| Compound | Space group | Method | Remark | Result |
|---|---|---|---|---|
| lithium indium oxide | I4₁/amd | GGA-PBEsol | - | directionally averaged hole effective mass (harmonic mean) 1.017 m_e |
| Al₃GaP₂Bi₂ | C2 | r²SCAN | doubtful | average electron effective mass 0.41 m_e |
| ZnNaTeH | R-3m | GGA-PBEsol | - | elastic tensor component C33 33.49 GPa; elastic tensor component C44 14.93 GPa; polycrystalline Poisson's ratio ν (Hill average) 0.253; longitudinal sound speed in the polycrystalline material 3.432 km s⁻¹; transverse wave speed cT in a polycrystalline solid 1.974 km s⁻¹; Debye temperature from elastic constants 235.9 K |
| Al₃AgBa | I4mm | vdW-DF-C09 | - | DOS near EF (about ±0.2 eV) 0.458 states/eV per atom |
| BaZrAs2O8 | C2/m | vdW-DF2 | - | V/N 17.1 Å3/atom |
| AgMoHf₂ | Fm-3m | r²SCAN | - | DOS near EF (about ±0.2 eV) 0.683 states/eV per atom; avg. Fermi velocity vF 4.596 10⁵ m/s; Voigt–Reuss–Hill shear modulus 57.63 GPa; modulus of elasticity (Hill average) 153.8 GPa; elastic tensor component C11 218.6 GPa; elastic tensor component C12 123.1 GPa |
| Co₂Ir₃ | I4/mmm | PBEsol+DMFT | - | largest persistent d-electron local moment in the paramagnet 0.495 μ_B; maximum short-time (τ = 0) d-shell moment 1.560 μ_B; mass enhancement m*/m 1.531 |
| GaZn₃Sc₄ | R-3m | GGA-PBEsol | - | bulk elastic modulus 85 GPa |